rev-vdW-DF2 gives the decomposition of chemisorbed or physisorbed AlHI to surface-bound AlI and H on Al/Sc-terminated Al₃Sc(111) (remark: this method puts whole depositions too far uphill) a reaction energy (each species adsorbed separately) of -0.14 eV.
r²SCAN+rVV10 gives the reaction [C2H3O2]* + HfCpCl3 → Cl* + [C2H3O2]Hf(C5H5)Cl2 (HfCpCl3 = trichloro(cyclopentadienyl)hafnium) at a full inhibitor layer of acetic acid (bound by AcOH + OH* → C2H3O2* + H2O; 3.4 per nm²) on amorphous SiO₂ with 4.1 OH per 100 Å² of surface (1.45 nm² supercell) (remark: an unconfirmed saddle; one patch of a glass that a learned potential made; the slab has a lower form) a reacting Hf-O distance at the transition state of 2.62 Å, a reacting Cl-Si distance at the transition state of 2.56 Å, a reacting Hf-Cl distance at the transition state of 2.54 Å and a reacting O-Si distance at the transition state of 1.81 Å.